First-principles data

## ordered BaSe2.5S0.5 [C2]
PBEsol results
hole mass (harmonic mean over directions): 0.498 m_e
highest zone-centre vibration of the computed cell: 361.8 cm⁻¹

## Cu2CaSnSe3S [Cm]
r2SCAN results
remark: doubtful
hole mass (harmonic mean over directions): 0.756 m_e

## Ac2NSeI [C2/m]
r2SCAN results
hole mass (harmonic mean over directions): 1.698 m_e

## Li3WO3F3 [R3]
r2SCAN results
hole mass (harmonic mean over directions): 3.490 m_e
shear modulus (Hill average): 38.26 GPa
Young's modulus (Hill average): 96.67 GPa
elastic constant C11: 127.8 GPa
elastic constant C12: 42.90 GPa

## half-Heusler TiIrAs [F-43m]
AM05 results
hole mass (harmonic mean over directions): 0.394 m_e

## ordered In2Si0.5Ge1.5O7 [R-3m]
r2SCAN results
remark: doubtful
hole mass (harmonic mean over directions): 4.682 m_e

## KNaZnS2 [C2/c]
PBEsol results
hole mass (harmonic mean over directions): 1.049 m_e

## Cs2TiBr4Cl2 [I4/mmm]
optB88-vdW results
remark: doubtful
hole mass (harmonic mean over directions): 1.112 m_e

## K4BaSnSe2Te2 [Pm]
mBEEF results
hole mass (harmonic mean over directions): 1.270 m_e

## InAlO3 [R3m]
LDA results
remark: doubtful
hole mass (harmonic mean over directions): 1.432 m_e

## LuAuO2 [P63/mmc]
LDA results
hole mass (harmonic mean over directions): 0.595 m_e

## NaSnAs [P63mc]
r²SCAN+rVV10 results
hole mass (harmonic mean over directions): 0.334 m_e

## CsZnInCl6 [P312]
LDA results
remark: doubtful
hole mass (harmonic mean over directions): 2.975 m_e

## Sb4TeSe5 [Cm]
r²SCAN+rVV10 results
remark: doubtful: the gap is so narrow that the bands may be inverted
hole mass (harmonic mean over directions): 0.643 m_e

## Y4Sc2WO12 [P1]
HISS results
remark: doubtful
hole mass (harmonic mean over directions): 3.098 m_e

## RbLiCu2Br4 [I222]
vdW-DF-C09 results
hole mass (harmonic mean over directions): 0.965 m_e